Pb-doped 3C-SiC (F-43m) with 6.25% of the Si sites substituted (3.0×10²¹ cm⁻³), non-SOC calculation, ordered array of neutral impurities, host at its undoped r2SCAN lattice constants; LAK on r2SCAN geometries (remark: the same calculation in HSE06 missed its lab check); calculated Eg(doped) − Eg(undoped), taken between host-like band edges: 0.012 eV
heavily doped SiGe (F-43m) with 1.56% substitution of Si by Pb ([Pb] = 3.7×10²⁰ cm⁻³), ordered alloy, periodic dopants in charge state q = 0, undoped lattice parameters from r2SCAN, w/o SOC; LAK on r2SCAN geometries (remark: the same calculation in HSE06 missed its lab check); calculated Eg(doped) − Eg(undoped), taken between host-like band edges: -0.047 eV
WSe2 (2H polytype, P63/mmc) containing 6.7×10²⁰ Mo atoms per cm³ on 4.17% of its W lattice sites, ordered uncharged dopants in a bulk layered crystal, r2SCAN+rVV10-optimized lattice of the undoped material, spin-orbit effects ignored; LAK on r2SCAN+rVV10 geometries (remark: the same calculation in HSE06 missed its lab check); calculated Eg(doped) − Eg(undoped), taken between host-like band edges: -0.006 eV
heavily vanadium-doped SiGe (F-43m, 1.5×10²¹ dopant atoms/cm³ on 6.25% of the silicon sites), ordered alloy, periodic dopants in charge state q = 0, undoped lattice parameters from r2SCAN, w/o SOC; r2SCAN meta-GGA (remark: the same calculation in HSE06 missed its lab check); calculated Eg(doped) − Eg(undoped), taken between host-like band edges: 0.237 eV